DFT results

Calculations on the recoil ejection of SiF from the surface of Si(111), with one H on each top Si atom, then modified (H replaced by F: 2.6 per nm²) (kick along the outward normal to the group SiF as a whole, which has 3 Si-Si bonds to the surface and whose Si lies 1.62 Å below the highest atom, 1.15 nm² cell at 0 K) with r2SCAN molecular dynamics (remark: not checked against measurements) yield an estimated outward kinetic energy of the ejected SiF after a recoil of 7.678 eV of 0.04 eV, an estimated outward kinetic energy of the ejected SiF after a recoil of 8.1 eV of 0.46 eV and an estimated outward kinetic energy of the ejected SiF after a recoil of 9.081 eV of 1.52 eV.